Simulation summary

rock-salt SnSe [Fm-3m], Zn substituting for Sn, 1 in 16
functional: HISS
computed widest band gap in the vicinity of the Fermi level: 0.255 eV
computed electronic gap between occupied and empty levels: 0.255 eV
measured: undoped SnSe (phase not stated): band gap 0.9 eV (indirect, bulk)

Au$_2$Ag$_7$InSn$_2$ [P3m1], neutral indium vacancy, 48-atom simulation cell
functional: HSEsol
mean density of states in a window of roughly ±0.4 eV centred on E$_F$: 0.264 states/eV per atom

GeBrAt [P3m1], neutral astatine vacancy, 27-atom simulation cell, with respect to the elemental phases
functional: HSE06 hybrid DFT
remark: doubtful: it includes the strain energy of another functional's geometry
E$_{form}$: 2.57 eV

Ga$_3$AlP$_2$Sb$_2$ [P3m1], (11-20) surface, d$_{slab}$ = 4.1 Å
functional: DFT (PBEsol)
computed smallest valence-to-conduction band gap at the same k-point: 1.578 eV